Computed values

Task: estimate the LAK on r2SCAN geometries result for InGaZnO<sub>4</sub> (R3m) with [W_Zn] = 7.7×10²⁰ cm⁻³ (6.25% of all Zn sites) (Ga/Zn layer-ordered crystal, charge-neutral dopants repeated periodically, cell at the pristine-host r2SCAN lattice, dopant site 3m, spin-orbit omitted) (remark: not checked against measurements).
Answer: mean energy of the minority-spin W d level in the conduction band (above the valence band edge) 4.97 eV, bottom of the minority-spin W d level in the conduction band (above the valence band edge) 4.60 eV, top of the minority-spin W d level in the conduction band (above the valence band edge) 5.27 eV, filling of the minority-spin W d level in the conduction band 0.0 % and share on W of the minority-spin W d level in the conduction band 53 %

Task: estimate the DFT-r2SCAN result for Zn<sub>2</sub>SnO<sub>4</sub> (P<sub>4122</sub>) with W at 1.5×10²¹ cm⁻³ on 12.5% of Sn sites (periodic charge-neutral doping, pristine r2SCAN lattice constants, SOC not included) (remark: not checked against measurements; dopant states pin the Fermi level, so the carrier count is an estimate).
Answer: mean energy of the minority-spin W d level in the conduction band (above the valence band edge) 4.45 eV, bottom of the minority-spin W d level in the conduction band (above the valence band edge) 4.15 eV, top of the minority-spin W d level in the conduction band (above the valence band edge) 4.84 eV, filling of the minority-spin W d level in the conduction band 0.0 % and share on W of the minority-spin W d level in the conduction band 61 %